[HSE06] Ge1 Pd9 Zr2 (P4/mmm), Ti_Zr, 1 in 4: DOS near E_F (about ±0.4 eV) = 0.180 states/eV per atom
[HSE06] Cu2Ni2Zn4SiGe (P2/m): DOS near E_F (about ±0.4 eV) = 0.206 states/eV per atom, energy of mixing ΔE_mix (reference states: CuNiZn2Ge and CuNiZn2Si, both in space group P2/m) = -1.271 meV per atom
[PBEsol] Ga1 La3 O1 (Pm-3m), B_O, 1 in 8: DOS near E_F (about ±0.4 eV) = 0.684 states/eV per atom
[OFR2] Ba1 In1 P1 (P4/nmm): DOS near E_F (about ±0.4 eV) = 0.276 states/eV per atom
[HSE12s] β-CuSe, P_Se (4-fold site), 1 in 18: DOS near E_F (about ±0.4 eV) = 0.281 states/eV per atom
[PBEsol] Zr2Pd2Cu2GaAl (P-4m2), neutral Ga-on-Al antisite, 32-atom cell: DOS near E_F (about ±0.4 eV) = 0.409 states/eV per atom
[MS-B86bl] L12 Pt3In: DOS near E_F (about ±0.4 eV) = 0.651 states/eV per atom
[r²SCAN+SOC] Ge4 La2 Pd3 Ru1 (P-4m2), V_La (q = 0), 30-atom cell: DOS near E_F (about ±0.4 eV) = 0.454 states/eV per atom